DFT results

PBE+D3(BJ) gives the (112̄0) surface plane of Al1 Ga1 La2 O6 (space group R3̄, No. 148) (10.8 Å thick layer) an ionization potential (IP) of 6.24 eV. PBE+D3(BJ) gives the (010) surface plane of silicon(IV) oxide (space group Cc, No. 9) (13.2 Å thick layer) an ionization potential (IP) of 6.54 eV. Experiment gives SiO2 (amorphous) an ionisation energy of 9.4 eV. PBEsol predicts that the (010) surface plane of Ag1 Hf1 Rb1 Te3 (space group P2₁/m, No. 11) (8.3 Å thick layer) has an ionization potential (IP) of 4.65 eV. PBE+rVV10L gives a sheet of SnGeSe2 (remark: doubtful) an ionization potential (IP) of 4.81 eV. r2SCAN gives the (11-20) surface of ScInO3 (space group R3c) (10.8 Å film) an ionization potential (IP) of 6.81 eV. PBE+D3 gives a 2D slab of Bi1 Sb1 Se1 Te2 (space group P2/m, No. 10) (2L) an ionization potential (IP) of 4.99 eV. PBE+D3 gives the (010) surface of AlB3N2P2 (space group Cm) (4.6 Å film) an ionization potential (IP) of 5.47 eV. vdW-DF-cx gives a 2D slab of Bi2 Ge1 Te4 (space group R3̄m, No. 166) (2L) an ionization potential (IP) of 4.85 eV.